DFT results

Task: estimate the DD-PBE0 on HSE06 geometries result for F on O's site next to interstitial H in monoclinic ZrO2 [P21/c] (charge +1, spin 1/2, on the O site with 3 Zr at a mean 2.09 Å, about C1 symmetry, nucleus: Zr with 7 O at 2.08 to 2.25 Å, 3.25 Å from the atom with the most spin) (remark: hardly checked against measurements for such a metal; this charge is never the stable one; the orbital term is left out, and may be large; the isotropic part lacks core polarization).
Answer: Zr-91 spin-dipolar hyperfine constant A_dip (A∥ = A_iso + 2A_dip) -5.09 MHz

Task: estimate the r²SCAN on HSE06 geometries result for nitrogen in an interstitial position in HZO [Pc] (polar orthorhombic phase, Hf and Zr in alternate (001) planes, charge 0, spin 1/2, about C1 symmetry, nucleus: Zr with 7 O at 2.03 to 2.27 Å, 4.58 Å from the atom with the most spin) (remark: the isotropic part lacks core polarization; in a test radical the isotropic part was over 25% off the all-electron value).
Answer: Zr-91 spin-dipolar hyperfine constant A_dip (A∥ = A_iso + 2A_dip) -0.70 MHz